{"formula": "K2DyPuO6", "sg": "Fm-3m", "xc": "DFT (r2SCAN)", "Pu spin moment magnitude (with SOC, without 4f moments) [Bohr magnetons]": 1.08, "net spin magnetic moment with spin-orbit coupling, excluding 4f moments [μB per formula unit]": 0.10}
{"formula": "DyMn6Sn6", "sg": "P6/mmm", "xc": "DFT (r2SCAN)", "Mn spin moment magnitude (with SOC, without 4f moments) [Bohr magnetons]": 3.61}
{"formula": "K₂HoPuO₆", "sg": "#225", "xc": "DFT (r2SCAN)", "Pu spin moment magnitude (with SOC, without 4f moments) [Bohr magnetons]": 1.09}
{"formula": "Sr2ErReO6", "sg": "Fm-3m", "xc": "DFT (r2SCAN)", "Re spin moment magnitude (with SOC, without 4f moments) [Bohr magnetons]": 0.89, "net spin magnetic moment with spin-orbit coupling, excluding 4f moments [μB per formula unit]": 1.94}
{"formula": "Pr₆Fe₁₃Tl", "sg": "#140", "xc": "DFT (r2SCAN)", "Pr spin moment magnitude (with SOC, without 4f moments) [Bohr magnetons]": 0.31, "net spin magnetic moment with spin-orbit coupling, excluding 4f moments [μB per formula unit]": 30.12}
{"formula": "K2Pr2IrO7", "sg": "R-3c", "xc": "DFT (r2SCAN)", "Ir spin moment magnitude (with SOC, without 4f moments) [Bohr magnetons]": 1.11}
{"formula": "Ho₆FeSb₂", "sg": "#189", "xc": "r2SCAN+rVV10", "Ho spin moment magnitude (with SOC, without 4f moments) [Bohr magnetons]": 0.12, "Fe spin moment magnitude (with SOC, without 4f moments) [Bohr magnetons]": 2.40, "net spin magnetic moment with spin-orbit coupling, excluding 4f moments [μB per formula unit]": 0.45}
{"formula": "Rb2Nd2PaS6", "sg": "C2/m", "xc": "r2SCAN+rVV10", "Pa spin moment magnitude (with SOC, without 4f moments) [Bohr magnetons]": 0.86, "net spin magnetic moment with spin-orbit coupling, excluding 4f moments [μB per formula unit]": 0.95}
{"formula": "K₂Er₂PaS₆", "sg": "#12", "xc": "r2SCAN+rVV10", "Pa spin moment magnitude (with SOC, without 4f moments) [Bohr magnetons]": 0.88, "net spin magnetic moment with spin-orbit coupling, excluding 4f moments [μB per formula unit]": 0.95}
{"formula": "Pr₃Al₄AmO₁₂", "sg": "#5", "xc": "DFT (r2SCAN)", "Am spin moment magnitude (with SOC, without 4f moments) [Bohr magnetons]": 5.32, "net spin magnetic moment with spin-orbit coupling, excluding 4f moments [μB per formula unit]": 5.83}
{"formula": "NaSmCoWO₆", "sg": "#4", "xc": "r2SCAN+U", "Co spin moment magnitude (with SOC, without 4f moments) [Bohr magnetons]": 2.62}
{"formula": "Ho₆FeBi₂", "sg": "#189", "xc": "r2SCAN+rVV10", "Ho spin moment magnitude (with SOC, without 4f moments) [Bohr magnetons]": 0.12, "Fe spin moment magnitude (with SOC, without 4f moments) [Bohr magnetons]": 2.57, "net spin magnetic moment with spin-orbit coupling, excluding 4f moments [μB per formula unit]": 0.55}
{"formula": "Nd3Os2O10", "sg": "C2/m", "xc": "DFT (r2SCAN)", "Os spin moment magnitude (with SOC, without 4f moments) [Bohr magnetons]": 0.50}
{"formula": "PrUO₄", "sg": "#166", "xc": "r2SCAN+U", "U spin moment magnitude (with SOC, without 4f moments) [Bohr magnetons]": 0.85}
{"formula": "Sr2SmCu2TaO8", "sg": "P4/mmm", "xc": "r2SCAN+U", "Cu spin moment magnitude (with SOC, without 4f moments) [Bohr magnetons]": 0.66}
{"formula": "K₂Tb₂US₆", "sg": "#12", "xc": "r2SCAN+rVV10", "U spin moment magnitude (with SOC, without 4f moments) [Bohr magnetons]": 1.80}
{"formula": "HoNi4Au", "sg": "F-43m", "xc": "DFT (r2SCAN)", "Ni spin moment magnitude (with SOC, without 4f moments) [Bohr magnetons]": 0.36, "net spin magnetic moment with spin-orbit coupling, excluding 4f moments [μB per formula unit]": 1.19}
{"formula": "Tm2Cu(SO4)2(TeO3)2", "sg": "P-1", "xc": "r2SCAN+U", "Cu spin moment magnitude (with SOC, without 4f moments) [Bohr magnetons]": 0.75}
{"formula": "Sm₆IrO₁₂", "sg": "#148", "xc": "DFT (r2SCAN)", "Ir spin moment magnitude (with SOC, without 4f moments) [Bohr magnetons]": 1.16}
{"formula": "Ho₅Ir₂O₁₂", "sg": "#12", "xc": "DFT (r2SCAN)", "Ir spin moment magnitude (with SOC, without 4f moments) [Bohr magnetons]": 0.49, "net spin magnetic moment with spin-orbit coupling, excluding 4f moments [μB per formula unit]": 2.23}
{"formula": "Tl₂Dy₂NpS₆", "sg": "#12", "xc": "r2SCAN+rVV10", "Np spin moment magnitude (with SOC, without 4f moments) [Bohr magnetons]": 2.80}
{"formula": "TmMn6Sn6", "sg": "P6/mmm", "xc": "DFT (r2SCAN)", "Mn spin moment magnitude (with SOC, without 4f moments) [Bohr magnetons]": 3.57, "net spin magnetic moment with spin-orbit coupling, excluding 4f moments [μB per formula unit]": 0.06}
{"formula": "Ba2DyReO6", "sg": "Fm-3m", "xc": "DFT (r2SCAN)", "Re spin moment magnitude (with SOC, without 4f moments) [Bohr magnetons]": 0.85}
{"formula": "Rb₂Pr₂PaSe₆", "sg": "#12", "xc": "r2SCAN+rVV10", "Pa spin moment magnitude (with SOC, without 4f moments) [Bohr magnetons]": 0.93, "net spin magnetic moment with spin-orbit coupling, excluding 4f moments [μB per formula unit]": 0.95}
{"formula": "Er₂Co(SO₄)₂(TeO₃)₂", "sg": "#2", "xc": "r2SCAN+U", "Co spin moment magnitude (with SOC, without 4f moments) [Bohr magnetons]": 2.63, "net spin magnetic moment with spin-orbit coupling, excluding 4f moments [μB per formula unit]": 3.00}
{"formula": "Cs₂DyNp₃O₁₂", "sg": "#166", "xc": "DFT (r2SCAN)", "Np spin moment magnitude (with SOC, without 4f moments) [Bohr magnetons]": 0.60, "net spin magnetic moment with spin-orbit coupling, excluding 4f moments [μB per formula unit]": 1.86}
{"formula": "SmMnSbO", "sg": "P4/nmm", "xc": "DFT (r2SCAN)", "Mn spin moment magnitude (with SOC, without 4f moments) [Bohr magnetons]": 4.01}
{"formula": "Ba₂SmReO₆", "sg": "#225", "xc": "DFT (r2SCAN)", "Re spin moment magnitude (with SOC, without 4f moments) [Bohr magnetons]": 0.84}
{"formula": "Cs₃Ho₃PuS₈", "sg": "#166", "xc": "r2SCAN+rVV10", "Pu spin moment magnitude (with SOC, without 4f moments) [Bohr magnetons]": 3.85, "net spin magnetic moment with spin-orbit coupling, excluding 4f moments [μB per formula unit]": 3.85}
{"formula": "Ba₂SmUO₆", "sg": "#87", "xc": "r2SCAN+U", "U spin moment magnitude (with SOC, without 4f moments) [Bohr magnetons]": 0.89}
{"formula": "Sm₂US₅", "sg": "#62", "xc": "DFT (r2SCAN)", "U spin moment magnitude (with SOC, without 4f moments) [Bohr magnetons]": 1.76, "net spin magnetic moment with spin-orbit coupling, excluding 4f moments [μB per formula unit]": 1.88}
{"formula": "Tb₆FeSb₂", "sg": "#189", "xc": "r2SCAN+rVV10", "Tb spin moment magnitude (with SOC, without 4f moments) [Bohr magnetons]": 0.20, "Fe spin moment magnitude (with SOC, without 4f moments) [Bohr magnetons]": 2.66, "net spin magnetic moment with spin-orbit coupling, excluding 4f moments [μB per formula unit]": 0.56}